DFT results

* pristine Mo(110), reaction C4H11OSi* → CH3* + C3H8OSi* at a full inhibitor layer of methoxytrimethylsilane (bound by SiMe3(OMe) → SiC4H11O* + ½ H2; 2.6 per nm²), supercell area of 1.54 nm²: transition-state theory on optB88-vdW//r2SCAN+rVV10 (remark: r2SCAN+rVV10 missed its lab check on layers' densities and losses; a higher saddle may lie on the way; faster ways of decomposing weren't searched; other bonds change too; the product can fall back, so it assumes a further step that takes 1 s; the products may lie far above their lowest places; with estimated vibrations) lg(r_net / s⁻¹) per site, competing pathways excluded, T = 150 °C -2.8, lg(r_net / s⁻¹) per site, competing pathways excluded, T = 250 °C -2.4, lg(r_net / s⁻¹) per site, competing pathways excluded, T = 350 °C -2.1, lg(r_net / s⁻¹) per site, competing pathways excluded, T = 450 °C -1.9
* non-crystalline SiO2 with 4.1 surface OH groups per square nanometer, tricarbonyl(trimethylenemethane)ruthenium adsorbed on a full inhibitor layer of (dimethylamino)dimethyl(3,3,3-trifluoropropyl)silane (bound by SiMe2(C2H4CF3)(NMe2) + H* → SiC5H10F3* + C2H7N; 2.1 per nm²), supercell area of 1.45 nm²: optB88-vdW//r2SCAN+rVV10 (remark: not checked against measurements; one patch of a glass that a learned potential made; the slab has a lower form) molecular ΔE_ads (negative for binding) -0.84 eV
* disordered RuO2 on Ru(0001) with an OH density of 3.8 nm⁻² (ruthenium native-oxide model), reaction C4H12NOSi* + H2 → C4H13NOSi + H* at a full inhibitor layer of bis(dimethylamino)dimethylsilane (bound by SiMe2(NMe2)2 + H* → SiC4H12N* + C2H7N; 1.9 per nm²), 1.57 nm² periodic slab, gas held at 10 Pa: transition-state theory on rev-vdW-DF2//r2SCAN+rVV10 (remark: r2SCAN+rVV10 missed its lab check on layers' densities and losses; its electronic state is in doubt; one patch of a glass that a learned potential made; the reference surface relaxed to a lower form; the surface rearranged as it relaxed) Arrhenius activation energy at 250 °C, relative to the adsorbed state 0.28 eV, base-10 logarithm of the unimolecular rate constant from the adsorbed state in s⁻¹ at 250 °C 9.0, log10 k_r (reverse reaction, k_r in s⁻¹) at 250 °C 6.9, Arrhenius activation energy for desorption of the gaseous product at 250 °C 1.21 eV, log10 of the rate coefficient for desorption of the gaseous product in s⁻¹ at 250 °C 7.6, log10 γ (γ = reaction probability per collision) at 250 °C -4.5
* wurtzite CoO(0001) with 5.7 bridging OH per nm² (a model of native cobalt oxide), reaction C4H9O3P* + H* → C4H10 + O3P* at a full inhibitor layer of butylphosphonic acid (bound by BuPO3H2 → PC4H10O3* + H*; 2.8 per nm²), supercell area of 1.40 nm²: transition-state theory on optB88-vdW//r2SCAN+rVV10 (remark: r2SCAN+rVV10 missed its lab check on layers' densities and losses; other bonds change too; this method nearly closes the oxide's gap) Arrhenius activation energy in the forward direction at 250 °C 2.74 eV, common logarithm of the forward-reaction rate coefficient in s⁻¹ at 250 °C -12.5
* amorphous WO3 with 4.1 OH per nm² (a model of tungsten's native oxide), reaction C2H5O* + H2O → EtOH + OH* at a full inhibitor layer of ethanol (bound by EtOH + OH* → C2H5O* + H2O; 3.4 per nm²), 1.46 nm² cell: optB88-vdW//r2SCAN+rVV10 (remark: r2SCAN+rVV10 missed its lab check on layers' densities and losses; one patch of a glass that a learned potential made) final-state energy with products adsorbed, relative to reactants at infinite separation 0.25 eV, overall reaction energy, separated reactants to separated products 0.44 eV, ΔE_rxn (separated reactants → separated products, surface annealed) 0.22 eV, desorption energy E_des of the gas-phase product 0.19 eV
* hydroxylated m-ZrO2(-111) with 4.5 bridging OH/nm², tricarbonyl(trimethylenemethane)ruthenium adsorbed on a full inhibitor layer of ethanol (bound by EtOH + OH* → C2H5O* + H2O; 4.5 per nm²), supercell area of 1.33 nm²: r2SCAN+rVV10 (remark: not checked against measurements) molecular ΔE_ads (negative for binding) -0.54 eV
* pristine Rh(111), reaction [C4H9S]* + Hf(NMe2)4 → NMe2* + [C4H9S]Hf(NMe2)3 (Hf(NMe2)4 = tetrakis(dimethylamido)hafnium) at a full inhibitor layer of butanethiol (bound by BuSH → C4H9S* + ½ H2; 7.0 per nm²), less one molecule per cell,, 0.99 nm² periodic slab, gas held at 10 Pa: transition-state theory on r2SCAN+rVV10 (remark: not checked against measurements; a surface atom is drawn up, over an unknown barrier; an inhibitor lifts off the surface, over an unknown barrier; from a constrained structure, not a true saddle; r2SCAN+rVV10's magnetism here may be an artefact; the reference layer relaxed to a lower form; with estimated vibrations) Arrhenius activation energy at 250 °C, relative to the adsorbed state 3.69 eV, log₁₀ of the Arrhenius prefactor for the surface reaction starting from the adsorbed state, in s⁻¹, at 250 °C 8.5, base-10 logarithm of the unimolecular rate constant from the adsorbed state in s⁻¹ at 250 °C -27.1, log10 γ (γ = reaction probability per collision) at 250 °C -41.1
* NH2/H-terminated Si(100)-(2×1) (one of each per dimer, all NH2 on the same side of the dimer row), reaction [C4H9S]* + Ru(tmm)(CO)3 → [C4H9S]Ru(tmm)(CO)2* + CO (Ru(tmm)(CO)3 = tricarbonyl(trimethylenemethane)ruthenium) at a full inhibitor layer of butanethiol (bound by BuSH + NH2* → C4H9S* + NH3; 3.4 per nm²), less one molecule per cell,, supercell area of 1.18 nm²: HSE06-D3(BJ)//r2SCAN+rVV10 (remark: not checked against measurements) final-state energy with products adsorbed, relative to reactants at infinite separation 0.90 eV
* pristine C54-TiSi2(001), H2 adsorbed on a full inhibitor layer of aniline (bound by aniline → C6H6N* + H*; 4.5 per nm²), supercell area of 1.57 nm²: rev-vdW-DF2//r2SCAN+rVV10 (remark: r2SCAN+rVV10 missed its lab check on layers' densities and losses; the slab has a lower form) molecular ΔE_ads (negative for binding) -0.14 eV
* bare Ru(0001) versus bare amorphous Al2O3, initial uptake of bis(cyclopentadienyl)ruthenium with no inhibitor, precursor at 10 Pa: transition-state theory on r2SCAN+rVV10 (no better than guessing on published processes) (remark: this method missed its lab check on sticking probabilities; first steps on ideal surfaces, not a film's selectivity; one patch of a glass that a learned potential made; the limits are for a further step that takes 1 s or no time; this approach missed its lab check on selectivity; uptake on Ru(0001) may be too high; uptake on bare Al2O3 may be too low) lower limit of log10 of the uptake rate on Ru(0001) over that on bare Al2O3 at 250 °C 17.6, lower limit of log10 of the uptake rate on Ru(0001) over that on bare Al2O3 at 350 °C 15.2, upper-bound log10 uptake-rate ratio, Ru(0001) to bare Al2O3, at 250 °C 20.5, upper-bound log10 uptake-rate ratio, Ru(0001) to bare Al2O3, at 350 °C 19.9
* amorphous Si3N4 with 4.3 NH2 and 4.3 NH per nm², HfCl4 adsorbed on a full inhibitor layer of (3-aminopropyl)triethoxysilane (bound by APTES → SiC9H22NO3* + H*; 1.7 per nm²), 1.16 nm² cell: transition-state theory on rev-vdW-DF2//r2SCAN+rVV10 (remark: not checked against measurements; one patch of a glass that a learned potential made; the reference layer relaxed to a lower form; the slab has a lower form; with estimated vibrations) Arrhenius desorption activation energy of the intact molecule at 250 °C 1.62 eV, base-10 logarithm of the rate constant for desorption of the intact molecule in s⁻¹ at 150 °C -2.1, base-10 logarithm of the rate constant for desorption of the intact molecule in s⁻¹ at 250 °C 1.6, base-10 logarithm of the rate constant for desorption of the intact molecule in s⁻¹ at 350 °C 4.1
* amorphous InGaZnO4 with 6.9 OH per nm², reaction Ru(PhEt)(Et-chd) → Ru(PhEt)* + Et-chd (Ru(PhEt)(Et-chd) = (1-ethyl-1,4-cyclohexadiene)(ethylbenzene)ruthenium), 1.16 nm² cell, gas at 10 Pa: transition-state theory on rev-vdW-DF2//r2SCAN+rVV10 (remark: this method missed its lab check on sticking probabilities; a lower path may exist; crowded by its periodic images; one patch of a glass that a learned potential made; the saddle may be that of another motion; the slab has a lower form; with estimated vibrations) Arrhenius activation energy at 250 °C, relative to the adsorbed state 1.56 eV, base-10 logarithm of the unimolecular rate constant from the adsorbed state in s⁻¹ at 250 °C -1.6
* amorphous MoO3 with 4.1 × 10¹⁴ OH/cm² (model of Mo native oxide), reaction Ru(EtCp)2 → C14H17Ru* + H* (by C-H scission, and then H2O leaves to the gas; Ru(EtCp)2 = bis(ethylcyclopentadienyl)ruthenium) at a full inhibitor layer of 3-hexyne (bound by hexyne + H* → C6H11*; 2.7 per nm²), less one molecule per cell,, 1.46 nm² periodic slab, gas held at 10 Pa: transition-state theory on r2SCAN+rVV10 (remark: not checked against measurements; from a constrained structure, not a true saddle; one patch of a glass that a learned potential made; with estimated vibrations) Arrhenius activation energy at 250 °C, relative to the adsorbed state 1.23 eV, log₁₀ of the Arrhenius prefactor for the surface reaction starting from the adsorbed state, in s⁻¹, at 250 °C 13.6, base-10 logarithm of the unimolecular rate constant from the adsorbed state in s⁻¹ at 250 °C 1.8, log10 k_r (reverse reaction, k_r in s⁻¹) at 250 °C 4.7, log10 γ (γ = reaction probability per collision) at 250 °C -10.0
* pristine W(110), reaction SiH(NMe2)3 → Si(NMe2)3* + H* (SiH(NMe2)3 = tris(dimethylamino)silane) at a full inhibitor layer of aniline (bound by aniline → C6H6N* + ½ H2; 2.7 per nm²), 1.48 nm² periodic slab, gas held at 10 Pa: transition-state theory on optB88-vdW//r2SCAN+rVV10 (remark: not checked against measurements; with estimated vibrations) Arrhenius activation energy at 250 °C, relative to the adsorbed state 1.75 eV, base-10 logarithm of the unimolecular rate constant from the adsorbed state in s⁻¹ at 250 °C -6.5, log10 k_r (reverse reaction, k_r in s⁻¹) at 250 °C -4.2, log10 γ (γ = reaction probability per collision) at 250 °C -16.4
* pristine Co(0001), reaction HfCl4 → HfCl3* + Cl* at a full inhibitor layer of 3-hexyne (bound by hexyne → C6H9* + ½ H2; 3.4 per nm²), less one molecule per cell,, 1.47 nm² periodic slab, gas held at 10 Pa: transition-state theory on rev-vdW-DF2//r2SCAN+rVV10 (remark: not checked against measurements; from a constrained structure, not a true saddle; the top may be a constrained point on the way into the layer; with estimated vibrations) Arrhenius activation energy at 250 °C, relative to the adsorbed state 0.20 eV, base-10 logarithm of the unimolecular rate constant from the adsorbed state in s⁻¹ at 250 °C 10.5, log10 k_r (reverse reaction, k_r in s⁻¹) at 250 °C 9.8, log10 of the forward rate per site in s⁻¹ at 250 °C, ignoring the reverse reaction 2.4
* pristine Ru(0001), tetrakis(dimethylamido)hafnium adsorbed on a full inhibitor layer of phenol (bound by phenol → C6H5O* + ½ H2; 2.5 per nm²), supercell area of 1.57 nm²: transition-state theory on r2SCAN+rVV10 (remark: not checked against measurements; with estimated vibrations) Arrhenius desorption activation energy of the intact molecule at 250 °C 0.82 eV, log10 of the frequency factor for molecular desorption in s⁻¹ at 250 °C 19.1, base-10 logarithm of the rate constant for desorption of the intact molecule in s⁻¹ at 150 °C 9.4, base-10 logarithm of the rate constant for desorption of the intact molecule in s⁻¹ at 250 °C 11.2, base-10 logarithm of the rate constant for desorption of the intact molecule in s⁻¹ at 350 °C 12.5
* bare Cu(100), reaction Ru(EtCp)2 → C14H17Ru* + H* (by C-H scission; Ru(EtCp)2 = bis(ethylcyclopentadienyl)ruthenium), 1.01 nm² cell, gas at 10 Pa: transition-state theory on r2SCAN+rVV10 (remark: this method missed its lab check on sticking probabilities; crowded by its periodic images) Arrhenius activation energy at 250 °C, relative to the adsorbed state 0.91 eV, log₁₀ of the Arrhenius prefactor for the surface reaction starting from the adsorbed state, in s⁻¹, at 250 °C 12.5, base-10 logarithm of the unimolecular rate constant from the adsorbed state in s⁻¹ at 250 °C 3.8
* Cu(100), with half a layer of Cl in fourfold hollows (c(2×2)) versus amorphous SiO2 with 4.1 OH per nm², initial uptake of RuO4 with no inhibitor, precursor pressure of 10 Pa: transition-state theory on rev-vdW-DF2//r2SCAN+rVV10 (no better than guessing on published processes) (remark: this method missed its lab check on sticking probabilities; first steps on ideal surfaces, not a film's selectivity; one patch of a glass that a learned potential made; the limits are for a further step that takes 1 s or no time; the slab has a lower form; this approach missed its lab check on selectivity; uptake on Cl-covered Cu is rough) lower bound of log₁₀(r_A/r_B) with A = Cl-covered Cu and B = SiO2 at 150 °C -5.8, lower bound of log₁₀(r_A/r_B) with A = Cl-covered Cu and B = SiO2 at 250 °C -6.4, lower bound of log₁₀(r_A/r_B) with A = Cl-covered Cu and B = SiO2 at 350 °C -7.3, upper limit of the log₁₀ uptake-rate ratio, Cl-covered Cu to SiO2, at 150 °C 12.4, upper limit of the log₁₀ uptake-rate ratio, Cl-covered Cu to SiO2, at 250 °C 12.3, upper limit of the log₁₀ uptake-rate ratio, Cl-covered Cu to SiO2, at 350 °C 12.2
* TiN (100), bare, reaction [C4H9S]* + AlH3(NMe3) → H* + [C4H9S]AlH2(NMe3) (AlH3(NMe3) = trihydrido(trimethylamine)aluminium) at a full inhibitor layer of butanethiol (bound by BuSH → C4H9S* + ½ H2; 5.6 per nm²), less one molecule per cell,, 1.78 nm² periodic slab, gas held at 10 Pa: transition-state theory on rev-vdW-DF2//r2SCAN+rVV10 (remark: not checked against measurements; from a constrained structure, not a true saddle; the products lie above the transition state; the reference layer relaxed to a lower form; the top may be a constrained point on the way into the layer; with estimated vibrations) log10 γ (γ = reaction probability per collision) at 250 °C -8.0
* hydroxylated h-La2O3(0001) with 10.0 OH nm⁻², reaction Ru(tmm)(CO)3 → Ru(tmm)(CO)2* + CO (Ru(tmm)(CO)3 = tricarbonyl(trimethylenemethane)ruthenium) at a full inhibitor layer of butanethiol (bound by BuSH + OH* → C4H9S* + H2O; 5.8 per nm²), 1.20 nm² periodic slab, gas held at 10 Pa: transition-state theory on r2SCAN+rVV10 (remark: not checked against measurements; from a constrained structure, not a true saddle; the slab has a lower form; the surface has many forms, and lower ones may exist; with estimated vibrations) log₁₀ of the Arrhenius prefactor for the surface reaction starting from the adsorbed state, in s⁻¹, at 250 °C 12.3, base-10 logarithm of the unimolecular rate constant from the adsorbed state in s⁻¹ at 250 °C -65.4
* non-crystalline HfO2 with 6.7 surface OH groups per square nanometer, reaction Hf(NMe2)4 → HfC8H24N4(H)* (in which the surface's O-H bond parts, with what it took from the surface in brackets; Hf(NMe2)4 = tetrakis(dimethylamido)hafnium) at a full inhibitor layer of 1-hexyne (bound by BuCCH + OH* → C6H9* + H2O; 5.0 per nm²), less one molecule per cell,, supercell area of 1.19 nm²: r2SCAN+rVV10 (remark: not checked against measurements; one patch of a glass that a learned potential made) final-state energy with products adsorbed, relative to reactants at infinite separation -1.01 eV
* Ru(EtCp)(NC4H4)-exposed amorphous Ta2O5 (4.7 OH·nm⁻²) carrying O-Ru(EtCp)* from reaction with O-H*, with pyrrole released, H2 adsorbed, 1.27 nm² periodic slab, gas held at 10 Pa: transition-state theory on HSE06-D3(BJ)//r2SCAN+rVV10 (remark: not checked against measurements; one patch of a glass that a learned potential made; the slab has a lower form) base-10 logarithm of the equilibrium fractional coverage of the intact adsorbate at 250 °C, without reactions -7.5
* hydroxylated (0001) face of hexagonal wurtzite ZnO with OH in bridging positions at 5.6 groups per nm², reaction O-H* + Hf(NEtMe)4 → O-Hf(NEtMe)3* + HNEtMe (Hf(NEtMe)4 = tetrakis(ethylmethylamido)hafnium), 1.08 nm² periodic slab, gas held at 10 Pa: transition-state theory on r2SCAN+rVV10 (remark: this method missed its lab check on sticking probabilities; crowded by its periodic images; includes a rearrangement of the surface; other bonds change too; the polar slab has an unscreened field; with estimated vibrations) lg(r_net / s⁻¹) per site, competing pathways excluded, T = 150 °C 4.1, lg(r_net / s⁻¹) per site, competing pathways excluded, T = 250 °C 4.1, lg(r_net / s⁻¹) per site, competing pathways excluded, T = 350 °C 4.0, lg(r_net / s⁻¹) per site, competing pathways excluded, T = 450 °C 4.0
* H-covered Si0.5Ge0.5(100)-(2×1) in which both atoms of every dimer carry one H each, reaction MoCl5 → MoCl5* (in which the surface's Si-Ge bond parts), supercell area of 1.22 nm²: optB88-vdW//r2SCAN+rVV10 (remark: r2SCAN+rVV10 missed its lab check on barriers; a structure isn't fully relaxed; one random arrangement of the alloy; other bonds change too) surface reaction barrier starting from the adsorbed state 0.95 eV, E_TS relative to the separated reactants -0.03 eV